Sr2HfPtO6 (space group C2/m), pressure: 20 GPa / DFT-r2SCAN (remark: doubtful) / hole conductivity effective mass (directional harmonic mean): 2.979 m0
Cr3S4 (space group R-3) / DFT-r2SCAN / E_f: -0.61 eV/atom; vs experiment: Cr3S4 (brezinaite, C2/m): formation enthalpy = -599.2 kJ/mol (298.15 K)
POBr3 (phosphorus oxybromide) (space group Pmn21), cell parameters taken from POCl3 / r2SCAN+D3(BJ) / hole conductivity effective mass (directional harmonic mean): 1.270 m0
InGa2BSb4 (space group P-4m2) / DFT-PBEsol / theoretical E_g: 0.00 eV